Formula & Space group & System & Functional & ¹⁷O CQ [MHz] & Spin density integrated over the atom's Voronoi cell [electrons] \\
\hline
monoclinic HfO2 & P21/c, #14 & Nb_Hf-Sc_Hf pair, charge +1, spin 1/2, about C1 symmetry, nucleus: O with 2 Hf at 2.15 to 2.23 Å and 1 Sc at 2.19 Å, with the most spin & r2SCAN on HSE06 geometries & -11.7 & 0.684 \\
rutile TiO2 & P42/mnm, #136 & point defect Ru_Ti, charge +2, spin 1, about C2 symmetry, nucleus: O with 1 Ru at 1.80 Å and 2 Ti at 2.13 Å, 1.8 Å from the atom with the most spin & r2SCAN on HSE06 geometries & -3.48 & 0.114 \\
monoclinic ZrO2 & - & Ca_Zr-Cl_O pair, charge -2, spin 1/2, on the O site with 3 Zr at a mean 2.09 Å, about C1 symmetry, nucleus: O with 4 Zr at 2.12 to 2.37 Å, 2.13 Å from the atom with the most spin & r2SCAN on HSE06 geometries & 0.27 & 0.065 \\